Calculated properties

crystal; space group; method; real part of the dielectric constant at a wavelength of 633 nm; ε2 at 633 nm
AgIrBaGe; P4/nmm, no. 129; DFT-r2SCAN; -1.3; 15